Computed values

Within r2SCAN+rVV10, the band of the O-H stretch of weakly hydrogen-bonded OH bonded to Si (the higher in wavenumber of 2 such; one mode per cell) at the reacting site after the step Hf-O-H* + AlMe3 → Hf-O-AlMe2* + CH4 (earlier: HfCl4 binds at O-H and loses Cl as HCl, then H2O replaces the grafted group's Cl with OH, releasing HCl (three times)) on α-cristobalite SiO2(101) with a single-silanol density of 4.9 nm⁻² (cell area 1.6 nm²) (remark: the product may have lower forms) is found to have an average bond length for the stretching mode of 0.964 Å, a longitudinal interatomic force constant (Cartesian IFC) of the bond of 48.9 eV/Å² and a length of the H···O hydrogen bond of 2.54 Å.